At the r2SCAN meta-GGA level, CaMg$_{2}$SbN (P4/mmm, No. 123) shows a u$_{rms}$ of Ca along c at 298 K of 0.073 angstrom, an rms vibrational amplitude of calcium in a direction perpendicular to c at 298 K of 0.082 angstrom, a u$_{rms}$ of Mg along c at 298 K of 0.116 angstrom, an rms vibrational amplitude of magnesium in a direction perpendicular to c at 298 K of 0.104 angstrom, a u$_{rms}$ of Sb along c at 298 K of 0.113 angstrom and an rms vibrational amplitude of antimony in a direction perpendicular to c at 298 K of 0.075 angstrom.